OFR2 predicts that Hf₃Zr₃PdSb₂ [P6̄2m] (+4.5% biaxial (0001) strain at constant perpendicular cell length) has a calculated band gap E_g of 0.0 eV.

DFT-LDA predicts that Pb₃O₂Br₂ [C2/m] has a calculated band gap E_g of 1.3 eV.

HSE06 hybrid DFT predicts that InAl₅As₃P₃ [P3m1] (-2.25% uniaxial deformation along [112̄0], cell otherwise fixed) has a calculated band gap E_g of 1.0 eV.

DD-r2SCANH gives ZnN₆ [C2] (-2% (001) biaxial strain) a calculated band gap E_g of 6.7 eV.